Ta(N(CH3)2)2 adsorbed on N-terminated ε-TaN(10-11) was studied in rev-vdW-DF2, where its closest Ta(ads)–N(surf) contact equals 1.98 Å, its shortest Ta-Ta bond length at the adsorbate/surface interface equals 2.83 Å, its closest N(ads)–Ta(surf) contact equals 2.19 Å, its internal Ta-C bond length of the adsorbate equals 2.68 Å, its length of the longest Ta-N bond within the adsorbed species equals 2.18 Å and its length of the longest C-N bond within the adsorbed species equals 1.48 Å.